1. Ta₃Nb (space group Fm3̄m): r2SCAN meta-GGA wavelength of the reflectance dip 570 nm, reflectance at the dip 38 %
2. NiPdBi₂ (space group P3̄m1): r2SCAN meta-GGA volume per atom 20.9 Å^3/atom
3. AuZn₆Ga₁₂ (space group R3̄): r2SCAN meta-GGA R at λ = 450 nm 79 %, R at λ = 550 nm 80 %, R at λ = 633 nm 80 %, R at λ = 650 nm 80 %
4. Rh₂GaAl (space group Fm3̄m): r2SCAN meta-GGA R at λ = 450 nm 45 %, R at λ = 550 nm 41 %, R at λ = 633 nm 45 %, R at λ = 650 nm 46 %
5. Mg₂Rh₅BeB₂ (space group P4/mbm): r2SCAN meta-GGA ⟨V_Bader⟩(Mg) 5.1 Å^3, ⟨V_Bader⟩(Rh) 18.5 Å^3, ⟨V_Bader⟩(Be) 2.9 Å^3, ⟨V_Bader⟩(B) 7.2 Å^3
6. Pd₈InSn₂ (space group C2/m): r2SCAN meta-GGA interband imaginary permittivity ε″ at 0.5 eV 78, interband imaginary permittivity ε″ at 0.75 eV 30, interband imaginary permittivity ε″ at 1 eV 22, interband imaginary permittivity ε″ at 1.25 eV 17, interband imaginary permittivity ε″ at 1.5 eV 15, interband imaginary permittivity ε″ at 2 eV 14
7. NbFeCoIn (space group F4̄3m): r2SCAN meta-GGA real part of the dielectric constant at a wavelength of 633 nm 6.8, imaginary dielectric function ε2(633 nm) 22
8. La₈Sb₃As₃ (space group C2): r2SCAN+rVV10 heat of formation -1.43 eV/atom
9. Sc₂CO (space group C2/c): r2SCAN meta-GGA elastic shear modulus 137 GPa, Young's modulus E 325 GPa, ν 0.19, mass density 4.10 g/cc, K 175 GPa, universal anisotropy factor AU 0.05
10. LaMgInTe₃ (space group Cmcm): r2SCAN+rVV10 hole effective mass along the a axis 0.33 m_e, hole eff. mass (c direction) 1.0 m_e, hole effective mass along [010] 1.1 m_e
11. Sc₇Rh₂Bi₂ (space group Imm2): r2SCAN meta-GGA total DOS at the Fermi energy calculated with SOC 0.71 per eV per atom
12. CrRu3Si2 (space group P4/mmm): r2SCAN meta-GGA Cr 3d orbital occupancy per atom 4.8, centre of gravity of the occupied Cr 3d states with respect to the Fermi energy -2.14 eV, Ru 4d orbital occupancy per atom 7.5, centre of gravity of the occupied Ru 4d states with respect to the Fermi energy -3.06 eV, Si 3p orbital occupancy per atom 2.6, centre of gravity of the occupied Si 3p states with respect to the Fermi energy -5.10 eV
13. C9H11Cl2NO2 (space group C2/m): r2SCAN+rVV10 heat of formation -0.28 eV/atom
14. MgNiAl₃ (space group Pnma): r2SCAN meta-GGA interband imaginary permittivity ε″ at 3 eV 16, interband imaginary permittivity ε″ at 5 eV 5.3
15. Cu3NbTeSe3 (space group R3m): r2SCAN meta-GGA ab-plane effective electron mass 1.1 m_e, effective mass of electrons along the crystallographic c axis 1.0 m_e
16. Co3CrSe4 (space group P-43m): r2SCAN meta-GGA formation energy relative to the convex hull 123 meV/atom, cohesion energy 3.81 eV/atom, mass density 5.42 g/cc